Calculated properties

## monoclinic Sb2OSe2 in C2/m, No. 12
r2SCAN+rVV10 shifted to the HSE06 gap results
refractive index at 589 nm in a direction 15° from the a axis: 3.54
n(589 nm) at 29° from c: 3.97
b-axis refractive index at 589 nm: 4.11

## hexagonal W3Se4S2 in P-6m2, No. 187
r2SCAN shifted to the HSE06 gap+SOC results
index of refraction at 589 nm for light polarized perpendicular to the c-axis: 4.46
refractive index along the c axis at 589 nm: 3.11

## trigonal Ca10(O2)(PO4)6 in P-3, No. 147
r2SCAN shifted to the HSE06 gap results
index of refraction at 589 nm for light polarized perpendicular to the c-axis: 1.67
refractive index along the c axis at 589 nm: 1.68

## monoclinic H3O2 in C2/c, No. 15
r2SCAN+rVV10 shifted to the HSE06 gap results
b-axis refractive index at 589 nm: 1.43
refractive index n for 589 nm light polarised nearly normal to the b–c plane: 1.44
n(589 nm) at 6° from c: 1.51

## triclinic Na2AlSi3O8(OH) in P-1, No. 2
r2SCAN shifted to the HSE06 gap results
refractive index at 589 nm in a direction 40° from the a axis: 1.51
n(589 nm) at 48° from c: 1.51
n(589 nm) at 38° from the b axis: 1.54

## C6H10Cl4N2Pt in P21/c
r2SCAN+rVV10 shifted to the HSE06 gap results
refractive index at 589 nm in a direction 32° from the a axis: 1.81
b-axis refractive index at 589 nm: 1.87
n(589 nm) at 18° from c: 1.89

## rhombohedral Na4SrSb2 in R-3m, No. 166
r2SCAN+rVV10 shifted to the HSE06 gap results
index of refraction at 589 nm for light polarized perpendicular to the c-axis: 3.69
refractive index along the c axis at 589 nm: 3.68

## hexagonal Ca4Ta2O9 in P6_3/m, No. 176
r2SCAN shifted to the HSE06 gap results
index of refraction at 589 nm for light polarized perpendicular to the c-axis: 1.94
refractive index along the c axis at 589 nm: 1.83

## triclinic C8H5BrO4 in P-1, No. 2
r2SCAN+rVV10 shifted to the HSE06 gap results
refractive index at 589 nm in a direction 46° from the a axis: 1.55
n(589 nm) at 36° from c: 2.00
n(589 nm) at 46° from the b axis: 2.07

## monoclinic Ba2SnTe2S2 in P2_1/m, No. 11
r2SCAN+rVV10 shifted to the HSE06 gap results
b-axis refractive index at 589 nm: 2.56
index of refraction for 589 nm light polarized perpendicular to the bc-plane: 2.68
refractive index along the c axis at 589 nm: 3.26

## RbZn4(BO3)3 in P2/c
r2SCAN shifted to the HSE06 gap results
n(589 nm) at 43° from c: 1.61
b-axis refractive index at 589 nm: 1.67
refractive index at 589 nm in a direction 45° from the a axis: 1.68

## orthorhombic RbVO2(HPO4) in Pbca, No. 61
r2SCAN shifted to the HSE06 gap results
n (E ∥ a, λ = 589 nm): 1.94
b-axis refractive index at 589 nm: 1.81
refractive index along the c axis at 589 nm: 1.74

## trigonal CsPbScF6 in P312, No. 149
r2SCAN shifted to the HSE06 gap+SOC results
index of refraction at 589 nm for light polarized perpendicular to the c-axis: 1.55
refractive index along the c axis at 589 nm: 1.51

## CaEuBr4 in P2/m
r2SCAN+rVV10 shifted to the HSE06 gap results
index of refraction for 589 nm light polarized perpendicular to the bc-plane: 1.74
refractive index along the c axis at 589 nm: 1.79
b-axis refractive index at 589 nm: 1.81

## triclinic C18H18N2O in P-1, No. 2
r2SCAN+rVV10 shifted to the HSE06 gap results
refractive index at 589 nm in a direction 30° from the a axis: 1.67
n(589 nm) at 42° from the b axis: 1.95
n(589 nm) at 51° from the b axis: 2.03

## orthorhombic Rb2FeSnCl6 in Immm, No. 71
r2SCAN+U+rVV10 shifted to the HSE06 gap results
n (E ∥ a, λ = 589 nm): 1.98
b-axis refractive index at 589 nm: 1.97
refractive index along the c axis at 589 nm: 1.96